First-principles data

PBEsol run on HfV3O8 (Pm) finished: average nearest-neighbor distance at the 5-coordinate V site = 1.862 Å